formula, case, theory, remark, quadrupole coupling C_Q of ¹⁷O [MHz]
low-density a-InGaZnO4 model with ρ = 4.75 g·cm⁻³, "O atom (bonded to 2 In and 1 Ga; 3.40 Å from the defect) at an O vacancy (charge +2; the missing O was bonded to 3 In and 1 Ga; nearest metals In at 2.0 Å, Ga at 2.2 Å, In at 2.4 Å, In at 2.8 Å and Zn at 3.5 Å)", HSE06 on r2SCAN geometries, such values missed their lab check; a learned potential made the glass, 3.99